Computed values

a trigonal TiCuAl(11-20) slab (P3m1) (4.2-Å-thick slab) was studied in PET-OMat-S (machine-learned potential), where its surface energy per unit area equals 1.46 J m⁻². Within PBEsol, a B2 FeRh(110) slab (Pm-3m) (12.6-Å-thick slab) is found to have a surface energy per unit area of 2.23 J m⁻². Within SevenNet-l3i5 (machine-learned potential), a hexagonal Mn<sub>3</sub>Ir(10-10) slab (P6<sub>3</sub>/mmc) (4.5-Å-thick slab) is found to have a surface energy per unit area of 2.16 J m⁻². Within PET-OMat-S (machine-learned potential), a tetragonal CoPd<sub>2</sub>Ni<sub>2</sub>(110) slab (I4mm) (3.7-Å-thick slab) is found to have a surface energy per unit area of 1.82 J m⁻². Within PBE, a zinc blende CdS(110) slab (8.4-Å-thick slab) is found to have a surface energy per unit area of 0.34 J m⁻². Within PET-OMAD-S (machine-learned potential), the (010) surface of In2AlP3 (Cc) (10.5 Å film) is found to have a surface energy per unit area of 0.71 J m⁻². The (010) surface of Ni3Te2 (P21/m) (7.5 Å film) was studied in r2SCAN (remark: doubtful: it includes the strain energy of another functional's geometry), where its surface energy per unit area equals 0.88 J m⁻². Within SevenNet-0 (machine-learned potential), the (010) surface of TaWMo2 (Cmm2) (9.1 Å film) is found to have a surface energy per unit area of 2.48 J m⁻². Within EAM (force field), a monoclinic PdNi(100) slab (C2/m) (8.7-Å-thick slab) is found to have a surface energy per unit area of 1.55 J m⁻². Within PBEsol, an orthorhombic YAlSi(100) slab (Cmcm) (6.0-Å-thick slab) is found to have a surface energy per unit area of 1.44 J m⁻². Within r2SCAN, a rock salt LaTe(110) slab (11.3-Å-thick slab) is found to have a surface energy per unit area of 0.78 J m⁻². The (010) surface of VCo2NiSi2 (P21/m) (7.1 Å film) was studied in MACE-MPA-0 (machine-learned potential), where its surface energy per unit area equals 2.48 J m⁻². Experiment gives Al2O3 (R-3c) a mean surface energy of 1 J/m² (from equilibrium with liquid nickel, sessile drop). Within PBEsol, an α-Al<sub>2</sub>O<sub>3</sub>(0001) slab (R-3c) (8.7-Å-thick slab) (remark: doubtful: it includes the strain energy of another functional's geometry) is found to have a surface energy per unit area of 1.75 J m⁻². a rock salt ScP(001) slab (13.3-Å-thick slab) was studied in PBE, where its surface energy per unit area equals 0.75 J m⁻². a Sr2PbO4-type Cd<sub>2</sub>SnO<sub>4</sub>(010) slab (9.9-Å-thick slab) was studied in PBEsol, where its surface energy per unit area equals 0.93 J m⁻². Within PBE+D3(BJ), a rhombohedral GaAlO<sub>3</sub>(11-20) slab (R3c) (4.9-Å-thick slab) (remark: doubtful: it includes the strain energy of another functional's geometry) is found to have a surface energy per unit area of 2.06 J m⁻².